r2SCAN gives the yttrium copper germanide YCu3Ge2 (I4/mmm, No. 139) a formation enthalpy of -0.45 eV/atom.
r2SCAN predicts that Ca3LaHfTa3O14 (R-3m, No. 166) has a shear modulus of 102 GPa and an elastic modulus of 253 GPa.
r²SCAN+rVV10 gives a (001)-oriented surface of erbium cobalt bromide Er6CoBr10 (P-1, No. 2) a surface energy γ of 0.21 J/m².
r2SCAN predicts that the Sc-Sn compound ScSn2 (I4_1/amd, No. 141) has a calculated density of 6.64 g/cm^3, a decomposition energy (negative if stable) of -10 meV atom⁻¹, an energy of cohesion of 3.99 eV/atom and a density of states at the Fermi level of 0.47 per eV per atom.
r²SCAN+rVV10 predicts that In2GaTe4Br (C2) has a formation enthalpy of -0.46 eV/atom.
r²SCAN+U predicts that CrSbO4 (chromium antimonate) (Pna2_1, No. 33) has a maximum altermagnetic spin splitting of 0.14 eV, an average altermagnetic spin splitting of 0.020 eV and an energy gain of the most stable altermagnetic configuration over the lowest non-altermagnetic one of 0.3 meV per magnetic atom.
HSE06 gives LiTh3SbO5 (P4/nmm, No. 129) a theoretical bandgap energy of 1.03 eV.
When Al2TiO5 (Cmcm) is measured, the formation enthalpy is -2625.5 kJ/mol (298 K). HSE06 predicts that beta-Al2TiO5 (Cmcm) has a formation enthalpy of -3.16 eV/atom.
r²SCAN+rVV10 predicts that CdIn2SnSb4 (Pmn21) has a volume per atom of 34.5 Å³/atom.
r²SCAN+rVV10 predicts that the thorium gold arsenide Th4AuAs3 (Pm-3m, No. 221) has a shear modulus of 51 GPa and an elastic modulus of 132 GPa.
r2SCAN predicts that the Mn-Co-Ru-Sn compound MnCoRu4Sn2 (P4/mmm, No. 123) has a site magnetic moment (max.) of 3.71 μ_B, a magnetisation μ0M of 0.78 T, a magnitude of the spin polarization at the Fermi level of 37 % and a magnetic energy difference ΔE = E_other − EFM (lowest-energy other order) of 15 meV per magnetic atom.
r2SCAN predicts that the copper silicide Cu5Si2 (P2_1/m, No. 11) has a formation enthalpy of -0.02 eV/atom.
r2SCAN gives a (201)-oriented surface of La-Co-Al compound LaCo4Al (Cmmm, No. 65) a surface energy γ of 1.63 J/m².
r2SCAN gives the chromium nickel silicide CrNiSi2 (Pnma, No. 62) a site magnetic moment (max.) of 0.89 μ_B, a magnetisation μ0M of 0.00 T, a magnitude of the spin polarization at the Fermi level of 0.00 % and a magnetic energy difference ΔE = E_other − EFM (lowest-energy other order) of -14 meV per magnetic atom.
r2SCAN predicts that FeSiB (C2/m, No. 12) has a formation enthalpy of -0.17 eV/atom.
r²SCAN+rVV10 gives a (0001)-oriented surface of As2O3 (arsenic trioxide) (P321, No. 150) (remark: perhaps lowered by a distortion) a surface energy γ of 0.10 J/m².
the RPA on the bulk modulus (on r²SCAN's orbitals) predicts that the Y-Rh-Au-Cd compound Y2Rh3AuCd2 (P-4m2, No. 115) has a bulk modulus in the random-phase approximation of 121 GPa.
r2SCAN gives HfCrSn2 (Cmcm) a formation enthalpy of 0.02 eV/atom.
r²SCAN+U gives the cobalt aluminum oxide CoAlO3 (C2/m, No. 12) a theoretical smallest direct gap of 2.71 eV.
r2SCAN gives the thulium platinum scandium oxide TmPtScO5 (P3m1, No. 156) a volume per atom of 11.8 Å³/atom.
r2SCAN predicts that Co3B2 (Cmc21) has a calculated density of 7.83 g/cm^3, a decomposition energy (negative if stable) of 85 meV atom⁻¹, an energy of cohesion of 5.46 eV/atom and a density of states at the Fermi level of 0.41 per eV per atom.
r²SCAN+U predicts that SrCoO2F (P-1, No. 2) (spin-unpolarized) has a calculated density of 5.14 g/cm^3.
r²SCAN+rVV10 gives TiRuS3 (P6322) a volume per atom of 16.7 Å³/atom.
r2SCAN gives the cobalt palladium thallium hydride CoPd11Tl4H4 (I4/mmm, No. 139) (spin-unpolarized) a volume per atom of 13.5 Å³/atom.